First-principles data

crystal; space group; theory; result; expt.
AlSbOF4; P21; DFT-r2SCAN; "shear modulus 27 GPa; Young modulus 60 GPa"; -
bismuth telluride iodide; P42/mmc; r²SCAN+rVV10; "volumetric mass density 6.56 g cm⁻³; formation energy ΔE_cp relative to the most competing phases 68 meV per atom; cohesive energy E_c 2.51 eV atom⁻¹"; BiTeI (P3m1): density = 6.91 g/cm³
K4ScCr2F12 (potassium scandium chromium fluoride); Fdd2; r²SCAN+U; volumetric mass density 3.11 g cm⁻³; -
Mg3FeO4 (magnesium iron oxide); C2/m; a test of r²SCAN+U's magnetic order (no splitting calculated); mean AM spin splitting at the HSE06 level 0.000 eV; -
TiV2RuP4; P21212; DFT-r2SCAN; heat of formation -0.89 eV atom⁻¹; -
YBC3; Pbam; DFT-PBE; "volumetric mass density 4.48 g cm⁻³; formation energy ΔE_cp relative to the most competing phases 36 meV per atom; cohesive energy E_c 7.08 eV atom⁻¹; DOS at the Fermi level 0.14 per eV per atom"; -
LiLu4RhSi4; P21/m; DFT-PBE; volume per atom 19.0 Å^3/atom; -
CsSnBrCl2 perovskite; P4/mmm; DD-r²SCANH with spin-orbit coupling; DD-r2SCANH minimum direct gap minus fundamental gap 0.00 eV; -
Sr2MnReO6 (strontium manganese rhenium oxide); I4/mmm; DFT-r2SCAN; "maximum atomic magnetic moment μ_max 3.16 μ_B; Fermi-level spin polarization magnitude 76 %; ferromagnetic stabilization energy relative to the lowest competing magnetic order 50 meV per magnetic atom"; -
CaPdCl6 (calcium palladium chloride); P-31c; r²SCAN+rVV10; heat of formation -1.42 eV atom⁻¹; -
GdNb3Mo2H4 (gadolinium niobium molybdenum hydride); P4/mmm; DFT-r2SCAN; volume per atom 12.4 Å^3/atom; -
LaPdAs (lanthanum palladium arsenide); I41md; DFT-r2SCAN; volume per atom 22.8 Å^3/atom; -